Simulation summary

With r²SCAN, we obtain for TaVSi (P-62m) an E_form of -0.62 eV atom⁻¹.
With r²SCAN, we obtain for trigonal RuNiSi (P3m1) an E_form of -0.43 eV atom⁻¹.
With r²SCAN, we obtain for tetragonal Ca₅RhPd₄ (P4/mmm) an E_form of -0.59 eV atom⁻¹.
With PBEsol, we obtain for ZrPdNiSn (F-43m) an E_form of -0.63 eV atom⁻¹.
With PBEsol, we obtain for tetragonal Zr₄NiGa (I422) an E_form of -0.40 eV atom⁻¹.
Calculations on orthorhombic Sc₃As₂S (Immm) with PBEsol yield an E_form of -1.65 eV atom⁻¹.
Calculations on monoclinic Hg₈Zn₄Se₆Te₃S₃ (Cm) with PET-MAD-S 1.6 (machine-learned potential) yield an E_form of -0.40 eV atom⁻¹.
Calculations on BiAsS3 (Pnma) with LDA yield an E_form of -0.32 eV atom⁻¹.
Calculations on orthorhombic BaSrPt₂Te₂ (Imm2) with WC (remark: doubtful: it includes the strain energy of another functional's geometry) yield an E_form of -1.10 eV atom⁻¹.
Calculations on cubic RbK₂P (Fm3̄m) with LDA (remark: doubtful: it includes the strain energy of another functional's geometry) yield an E_form of -0.25 eV atom⁻¹.
With BEEF-vdW, we obtain for VMnRuZn (F-43m) (remark: doubtful: it includes the strain energy of another functional's geometry) an E_form of -0.14 eV atom⁻¹.
Calculations on Cu2ZnIn2Se2S3 (Cm) with MACE-MPA-0 (machine-learned potential) yield an E_form of -0.52 eV atom⁻¹.